Simulation summary

A Nb_Ag center in 2H-silver (with 6.25% niobium) was studied in DFT (PBEsol), where its density of electronic states g(E) within roughly 0.4 eV on either side of the Fermi level equals 0.412 states/eV per atom.
an orthorhombic Ag2Au2AsF(010) slab in No. 43 (10.7 Å thick) was studied in GAM, where its vacuum work function equals 5.49 eV.
Within DFT (PBEsol), a monoclinic PtAgO2(001) slab in No. 10 (14.0 Å thick) is found to have a surface formation energy of 0.60 J/m2.
Within DFT-LDA, a Ga_Cd center in monoclinic Ag2CdSiSe3Te in No. 8 (1 out of 4) (remark: doubtful: it includes the strain energy of another functional's geometry) is found to have a substitutional energy of 0.54 eV.
a tetragonal YRuSi(100) slab in No. 129 (6.2 Å thick) was studied in PBEsol+DMFT, where its max. long-lived d moment (PM state) equals 0.091 μB, its largest instantaneous d-shell magnetic moment equals 1.446 μB and its quasiparticle mass enhancement 1/Z equals 1.065.
Within DFT (PBEsol), a rhombohedral NaClF2(10-10) slab in No. 166 (6.5 Å thick) is found to have a surface formation energy of 0.27 J/m2.
a tetragonal TaNi4Al5(110) slab in No. 123 (6.0 Å thick) was studied in HSE12s, where its calculated band gap equals 0.00 eV.
trigonal Ti3MoAl2 in No. 164 was studied in HSE06 hybrid DFT, where its calculated band gap equals 0.00 eV.
The (10-10) surface plane of trigonal TlNO2 (thallium nitrite) in No. 152 (6.4 Å thick) was studied in DFT (PBEsol), where its calculated band gap equals 1.52 eV.
A Pd_Nb center in cubic Sr2AlNbO6 (strontium aluminum niobate) in No. 225 (1 out of 4) was studied in DFT-LDA (remark: doubtful), where its total spin moment ms of the cell equals 0.406 μB and its maximum site-projected spin moment equals 0.076 μB.
Within HSE06 hybrid DFT, MgSn2O3 in C2/m is found to have a calculated band gap of 2.37 eV.
Within HSE06 hybrid DFT, a neutral Sc_Ca center in tetragonal CaScSb in No. 129 (24-atom cell, chemical potentials of the pure elements) (remark: doubtful: it includes the strain energy of another functional's geometry) is found to have an E_form of 0.39 eV.
Within HISS, the (100) surface of In2PAs in Pca21 (10.9 Å film) is found to have an electron affinity χ of 4.24 eV.
A C_N center in hexagonal Ti3GeN2 in No. 194 (1 out of 16) was studied in DFT (PBEsol), where its substitutional energy equals 1.73 eV.
A Ga_Ta center in ferroelectric lithium tantalate in No. 161 (with 12.5% gallium) was studied in HSE06 hybrid DFT, where its unit-cell parameter a equals 5.116 angstrom, its c-axis length equals 13.88 angstrom, its average distance from the dopant site to its 6 nearest neighbors equals 1.969 angstrom and its relative change in volume per atom equals -0.228 %.
Within DFT (PBEsol), a tetragonal CaPd4In2(100) slab in No. 136 (7.8 Å thick) (remark: doubtful) is found to have a density of electronic states g(E) within roughly 0.2 eV on either side of the Fermi level of 0.484 states/eV per atom.
Within MACE-MPA-0 (machine-learned potential), a neutral Te_Zn center (site 2 of 4) in monoclinic Cd2Zn2Se3Te in No. 6 (32-atom cell, chemical potentials of the pure elements) is found to have an E_form of 2.63 eV.
Within HISS, a (110) film of Co2AlSi (about 8 Å thick (on the ordered crystal's own axes)) (remark: doubtful: the cells may be in different spin or electronic states, so their differences needn't come from the stated change) is found to have a vacuum work function of 5.18 eV.
Within DFT-LDA, tetragonal MgAu2Bi in No. 123 (remark: doubtful: it includes the strain energy of another functional's geometry) is found to have a formation energy per atom of -0.29 eV/atom.
Cl substituting for S in AgSO4 in P-1 (1 in 6) was studied in DFT (PBEsol), where its substitutional energy equals 5.94 eV.
Sc2ZrN3 in P-3m1 was studied in N12-SX, where its density of electronic states g(E) within roughly 0.4 eV on either side of the Fermi level equals 0.139 states/eV per atom.
orthorhombic Ir2Co3NiAl2 in No. 47 was studied in DFT (PBEsol), where its density of electronic states g(E) within roughly 0.4 eV on either side of the Fermi level equals 1.148 states/eV per atom, its degree of spin polarisation around EF equals -34.99 % and its maximum site-projected spin moment equals 1.453 μB.
tetragonal Cs3Au2Br in No. 123 was studied in DFT-LDA, where its reciprocal of the direction-averaged inverse hole effective mass equals 0.399 m₀.
Within r2SCAN meta-GGA, tetragonal La2Y4Sn3N2 in No. 119 is found to have a formation energy per atom of -1.19 eV/atom.